With DFT-PBE, we obtain for GaInN2 (P3m1) (at 0.5 GPa) an a-axis length of 3.394 Å, a unit-cell parameter c of 5.556 Å, a theoretical density of 6.368 g/cc, a mean NN distance of 2.015 Å and an In-site bond length averaged over the 4 nearest neighbours of 2.142 Å.
With DFT-PBE, we obtain for In4AlGa3N7P (Pm) (under biaxial strain of +1.5% in the (001) plane) an a-axis length of 8.253 Å, a unit-cell parameter b of 3.508 Å, a unit-cell parameter c of 8.248 Å, a theoretical density of 5.741 g/cc, a mean NN distance of 2.055 Å and a smallest first-neighbour distance of phosphorus of 2.288 Å.